Simulation summary

[DFT (r2SCAN)] Pd6Se in R-3m, on the lattice of Pd6Te: average nearest-neighbor distance = 2.653 Å, mean distance between the selenium site and the 8 closest atoms = 2.710 Å
[DFT (r2SCAN)] Ba3Y2MoO9 in P-3m1: formation energy per atom = -3.2 eV atom⁻¹
[SevenNet-l3i5 (machine-learned potential)] Sr2Ni6Sn in C2/m: atomic volume = 17 Å^3/atom
[HSE12s] Rb2K2Zn2SiGe in Cm, ordering with Cm symmetry, 50% of pairs unlike (remark: doubtful: it includes the strain energy of another functional's geometry): energy difference ΔE with respect to the Amm2 ordered configuration = 0.381 meV atom⁻¹